Computed values

HSE06 predicts that the La(Th) defect in C15 Mg₂Th (substitution level 1/8) has a substitutional energy of -0.33 eV. PBEsol gives Zr3GaO (Cmcm) an elastic Debye temperature θ_D of 426.2 K. HSE06 gives the Nb(Ga) defect in MAX-phase V₂GaC (substitution level 1/8) a DOS near E_F (about ±0.4 eV) of 0.380 states/eV per atom. Experimentally, Ti2O3 (phase not stated) has a band gap of 0.2 eV (semiconducting phase below 390 K). r2SCAN50+SOC predicts that Th2S3-type Ti₂O₃ (Pnma, No. 62) (remark: doubtful) has a calculated widest gap in the density of states around E_F of 3.642 eV. r2SCAN+D3(BJ) predicts that the (11-20) Na₂ScO₆I surface (R-3, No. 148) (slab thickness = 8.2 Å) has a calculated energy band gap of 1.19 eV. r2SCAN-L gives RbKMgH4 (I4mm) an electron band mass of 0.49 m0. vdW-DF3-opt2 gives the (010) surface of CaP4 (P21/c) (10.3 Å film) an electron affinity of 3.88 eV. PBEsol gives BaMnRhP₂ (I-4m2, No. 119) a lattice parameter a of 3.913 Å, a unit-cell edge length c of 12.09 Å, a volumetric mass density of 6.405 g cm⁻³, a mean nearest-neighbour (NN) spacing of 2.483 Å and a shortest interatomic contact of 2.268 Å. r2SCAN gives Pb₂CdSnTe₄ (P4mm, No. 99) a DOS near E_F (about ±0.4 eV) of 0.101 states/eV per atom. HSE06 predicts that the Sb(Cd) defect (next to 3 S and 1 Te) in Cd₂Zn₄S₃Te₃ (P3m1, No. 156) (substitution level 1/8) has a calculated widest gap in the density of states around E_F of 0.819 eV, a calculated highest occupied to lowest unoccupied eigenvalue gap of 0.819 eV, a net μ_spin per cell of 1 μ_B and a highest spin moment of any atom of 0.350 μ_B. r2SCAN gives the Cl(S) defect (site 1 of 3) in Zn₆S₃SeTe₂ (P1, No. 1) (substitution level 1/6) a substitutional energy of 1.49 eV. LDA gives YCuAl (P31m, No. 157) a DOS near E_F (about ±0.4 eV) of 0.602 states/eV per atom. PBEsol gives the W(Ni) defect in Ni₃In (P6₃/mmc, No. 194) (substitution level 1/18) a substitutional energy of 0.81 eV. r2SCAN gives the neutral V(Co) defect in ThCr2Si2-type SrCo₂Si₂ (25 atoms per supercell, pure elements as reference) an energy of formation of 1.26 eV. SOGGA gives a neutral B interstitial in Ag2Zn3Al2 (C2/m) (28-atom cell) a DOS near E_F (about ±0.4 eV) of 0.316 states/eV per atom. r2SCAN+rVV10 gives the (100) surface of LiO3 (Imm2) (6.8 Å film) a surface energy σ of 0.49 J m-2. SG4 predicts that Ag₄AlInGa₂S₈ (C2/m, No. 12) has an electron band mass of 0.19 m0. r2SCAN predicts that the neutral V(S) defect (next to 2 Cd and 2 Mg) in MgCd₃S₂Se₂ (Amm2, No. 38) (32 atoms per supercell, pure elements as reference) has an energy of formation of 3.69 eV. HSE06 predicts that ZnSnSiO₅ (C2/c, No. 15) has a calculated energy band gap of 4.52 eV. r2SCAN predicts that a slab model of the (001) surface of MnSi₂ (thickness: approx. 15 Å) has a calculated energy band gap of 0.00 eV. HISS gives Au substituting for Zn (4-fold site) in Zn2VO4 (Imma) (1 in 8) a calculated widest gap in the density of states around E_F of 2.111 eV, a calculated highest occupied to lowest unoccupied eigenvalue gap of 2.111 eV, a net μ_spin per cell of 3 μ_B and a highest spin moment of any atom of 0.843 μ_B. HSE06 predicts that Rb₂AgCl₇ (C2/m, No. 12) has a volume per atom of 32.6 Å3/atom. PBEsol predicts that the Ti(In) defect in a sheet of InSbSe₃ (substitution level 1/4) (remark: doubtful) has a substitutional energy of -1.33 eV. HSE06 predicts that the neutral V(Mg) defect (site 2 of 2) in Mg₃GeSi₄N₈ (C2, No. 5) (calculated in a cell of 32 atoms) has a calculated widest gap in the density of states around E_F of 1.838 eV and a calculated highest occupied to lowest unoccupied eigenvalue gap of 1.838 eV. DD-r2SCANH+SOC predicts that Cu₂CdGeS₂Se₂ (C2, No. 5) has a calculated widest gap in the density of states around E_F of 1.101 eV and a calculated highest occupied to lowest unoccupied eigenvalue gap of 1.101 eV. r2SCAN predicts that the (010) Ag₃BrI₂ surface (Imm2, No. 44) (slab thickness = 20.2 Å) has a surface energy σ of 0.10 J m-2. PBEsol predicts that the neutral V(Ba) defect in BaCaLa₂Rh (P4/mmm, No. 123) (calculated in a cell of 30 atoms) has a DOS near E_F (about ±0.4 eV) of 1.116 states/eV per atom. PBEsol+SOC gives PtNiCu₃ (Imm2, No. 44) a calculated energy band gap of 0.00 eV. LDA gives the neutral Sr(Li) defect in Li₂BaSrSb₂ (P-3m1, No. 164) (24 atoms per supercell, pure elements as reference) (remark: doubtful: it includes the strain energy of another functional's geometry) an energy of formation of 0.77 eV. LDA gives the (100) Pb₂CdS₃ surface (Imm2, No. 44) (slab thickness = 4.2 Å) an ionization potential of 5.24 eV. PBEsol gives the Si(O) defect (site 1 of 2) in hexagonal WO₃ (P6/mmm, No. 191) (5.56% Si doping) a lattice parameter a of 7.443 Å, a unit-cell edge length c of 3.779 Å, an average nearest-neighbor distance at the 2-coordinate dopant site of 1.793 Å and a relative change in mean atomic volume of 0.845 %. r2SCAN gives TiMnIrSn (F-43m, No. 216) a formation energy from the elements of -0.39 eV per atom.